DFT results

monoclinic Ga3Al10O17 (space group Cm) by DFT (r2SCAN) -> E_form -2.91 eV atom⁻¹
trigonal Pt2In2Te5 (space group P-3) by r²SCAN+rVV10 -> mass per unit volume 7.67 g cm⁻³, energy relative to the most stable decomposition products 36 meV atom⁻¹, atomisation energy per atom 3.76 eV atom⁻¹, DOS(EF) 0.17 per eV per atom
CuMn2O4 (space group P-1) by r²SCAN+U -> maximum local moment m_max 3.31 Bohr magnetons, magnetisation μ0M 0.00 T, energy of the lowest non-ferromagnetic order relative to the ferromagnetic state -69.2 meV per magnetic atom
triclinic Sc3Sn4B (space group P1) by DFT (r2SCAN) -> volume per atom 21.0 Å³ per atom
orthorhombic RuO(NO3)2 (space group Cmcm) by r²SCAN+rVV10 -> calculated bandgap energy 0.56 eV
cubic Cs3RbPb2Sn2 (space group P23) by r²SCAN+rVV10 -> mass per unit volume 4.97 g cm⁻³, energy relative to the most stable decomposition products 19 meV atom⁻¹, atomisation energy per atom 2.43 eV atom⁻¹
orthorhombic Sr8Ni4O15 (space group Pmmm) by DFT (r2SCAN) -> mean energy of the filled oxygen p states -1.98 eV
triclinic KSiNH4F14 (space group P1) by DFT (r2SCAN) -> mass per unit volume 2.15 g cm⁻³, atomisation energy per atom 3.42 eV atom⁻¹